DFT results

With r2SCAN+U linear response, we obtain for the lithium nickel iron oxide Li4Ni3Fe4O11 (space group C2/m, #12) (transition: Néel) a mean-field T_N from linear-response exchange constants of 526 K. With LDA, we obtain for Be3Al2Si5C8 (space group R3m, #160) a ρ of 3.11 g/cc. With the filling of voids (a learned potential's choice of filling), we obtain for MoP2O7 (space group P21, #4) (element: Li) a lithium uptake in atoms per formula unit of 1. Calculations on K2SO4 (potassium sulphate) (space group P63mc, #186) with r2SCAN yield an ε_∞ (r2SCAN) of 2.17.